According to HSE06, CuZn₃InS₅ (P1) has a computed least direct gap of 2.18 eV and a computed band gap with spin-orbit coupling of 2.17 eV. At the HSE06 level, Na₂USiO₆ (I4₁/acd) shows a computed least direct gap of 4.06 eV, a computed band gap with spin-orbit coupling of 3.81 eV and a computed least direct gap with spin-orbit coupling of 3.81 eV. According to HSE06, Ba₃TeO₄Cl₂ (Amm2) has a computed least direct gap of 5.00 eV, a computed band gap with spin-orbit coupling of 4.67 eV and a computed least direct gap with spin-orbit coupling of 4.94 eV. According to HSE06, HgGaF₆ (P1̄) has a computed least direct gap of 1.86 eV and a computed band gap with spin-orbit coupling of 1.73 eV. At the HSE06 level, C₁₁H₁₂N₄O₇S (P1) shows a computed least direct gap of 2.61 eV and a computed band gap with spin-orbit coupling of 2.57 eV. According to r2SCAN, La2O2ICl (P4mm) has a computed least direct gap of 3.93 eV and a computed band gap with spin-orbit coupling of 3.63 eV. At the HSE06 level, Fe₂PtO₆ (Pnnm) shows a computed least direct gap of 0.62 eV. At the r2SCAN+rVV10 level, Cs₂TaCl₆ (Fm3̄m) shows a computed least direct gap of 0.51 eV and a computed band gap with spin-orbit coupling of 0.31 eV. At the HSE06 level, CdSiN₂ (I4̄2d) shows a computed least direct gap of 3.59 eV and a computed band gap with spin-orbit coupling of 3.01 eV. At the HSE06 level, Na₂TlLaBr₆ (R3) shows a computed least direct gap of 4.94 eV, a computed band gap with spin-orbit coupling of 4.55 eV and a computed least direct gap with spin-orbit coupling of 4.56 eV. At the HSE06 level, C₁₇H₁₂FNO₃ (P2₁) shows a computed least direct gap of 3.71 eV and a computed band gap with spin-orbit coupling of 3.63 eV. At the r2SCAN+rVV10 level, Fr₂RbBiBr₆ (P2₁/c) shows a computed least direct gap of 3.90 eV, a computed band gap with spin-orbit coupling of 2.86 eV and a computed least direct gap with spin-orbit coupling of 2.88 eV. At the HSE06 level, CrUMoO₆ (P3̄1c) shows a computed least direct gap of 1.76 eV. At the HSE06 level, K₂TlInBr₄ (P2/m) shows a computed least direct gap of 3.54 eV, a computed band gap with spin-orbit coupling of 3.42 eV and a computed least direct gap with spin-orbit coupling of 3.42 eV. At the HSE06 level, MgAsSe₃ (R3̄) shows a computed least direct gap of 2.41 eV and a computed band gap with spin-orbit coupling of 2.30 eV. At the HSE06 level, CsKIn2Cl4 (P2/m) shows a computed least direct gap of 3.35 eV and a computed band gap with spin-orbit coupling of 3.13 eV. According to HSE06, C₄H₈CrO₅ (C2/c) has a computed least direct gap of 4.25 eV. According to HSE06, K₄CuAgSb₂ (C2/m) has a computed least direct gap of 1.97 eV, a computed band gap with spin-orbit coupling of 1.70 eV and a computed least direct gap with spin-orbit coupling of 1.95 eV. According to HSE06, ZnNiTcO4 (P1) has a computed least direct gap of 2.83 eV. According to r2SCAN+U, RbK₄Np₃O₁₂ (I4/mmm) has a computed least direct gap of 1.51 eV and a computed band gap with spin-orbit coupling of 1.02 eV. At the HSE06 level, Rb2Ba(CO3)2 (R-3m) shows a computed least direct gap of 5.35 eV and a computed band gap with spin-orbit coupling of 5.35 eV. According to HSE06, PbCdCoO₄ (Imma) has a computed least direct gap of 0.98 eV and a computed band gap with spin-orbit coupling of 0.93 eV. At the HSE06 level, Sc₂V₂O₇ (C2/m) shows a computed least direct gap of 1.53 eV. According to HSE06, Cu₂CoSiS₄ (Pmn2₁) has a computed least direct gap of 2.32 eV.